isolated slab with 5 metal-atom layers built from bulk ferroelectric Pca21 Hf0.5Zr0.5O2 in the (101) orientation, [001] polar axis, Hf and Zr on alternating atomic planes, pristine surfaces by PBEsol on r²SCAN+rVV10 geometries (remark: not checked against measurements) -> E_rel of the parent crystal (reference: bulk monoclinic P21/c) 55.2 meV per cation
a free-standing (101) film of 8 cation layers cut from polar orthorhombic (Pca21) ZrO2, polar axis c, 1×2 cell, with 3 × (OH⁻ added on the positive face and H⁺ added on the negative face) per 74 Å² cell by PBEsol on r²SCAN+rVV10 geometries (remark: not checked against measurements) -> E_rel of the parent crystal (reference: bulk monoclinic P21/c) 52.3 meV per cation
isolated slab with 6 metal-atom layers built from bulk ferroelectric Pca21 HfO2 in the (011) orientation, bare slab, polar direction along c by r²SCAN+rVV10 (remark: not checked against measurements) -> E_rel of the parent crystal (reference: bulk monoclinic P21/c) 44.8 meV per cation